{"compound": "PdMg2Sr", "space_group": "#63", "system": "La_Sr, 1 in 8", "method": "DFT-PBEsol", "density of states within about 0.4 eV of the Fermi level [states/eV per atom]": 0.561}